Q: What does r2SCAN+rVV10 give for substitutional C on the Te site in Mg₃CdTe₄ [P-43m] (chemically ordered alloy) (remark: this charge state isn't settled)?
A: The d_min(C–Te), q = +2 is 2.07 Å, the off-center distance of the C dopant, charge state +2 is 1.20 Å, the d_min(C–Te), q = +1 is 2.18 Å, the off-center distance of the C dopant, charge state +1 is 1.33 Å, the d_min(C–Mg), q = 0 is 2.29 Å and the off-center distance of the C dopant, charge state 0 is 0.06 Å.